Crystal, Case, Functional, Remark, ΔE_ads (negative means binding) [eV]
NH3 adsorbed on amorphous Al2O3 with 7.2 F per nm², "coverage 0.90 per nm², intact", RPA+rSE@PBEsol//r²SCAN+rVV10, "not checked against measurements; one small patch, and a learned potential made the glass; the surface is metastable, as it has a lower form; a bond of the surface opens", -1.71
HNMe2 adsorbed on α-cristobalite SiO2(101) with 2.4 OSiMe3 and 2.4 OH per nm², "coverage 0.61 per nm², intact", RPA+rSE@PBEsol//r²SCAN+rVV10, "not checked against measurements; distant slab atoms move, so it may depend on the cell's size; one of several forms of this termination", -0.66
"HCHO adsorbed on Si(100)-(2×1), with one Cl on each dimer atom", "coverage 0.85 per nm², intact", RPBE-D3//r²SCAN+rVV10, "not checked against measurements; at best metastable, as a reacted form is lower in r2SCAN+rVV10", -0.15
CHF3 adsorbed on bare monoclinic HfO2(-111), "coverage 0.76 per nm², intact", rev-vdW-DF2//r²SCAN+rVV10, not checked against measurements, -0.55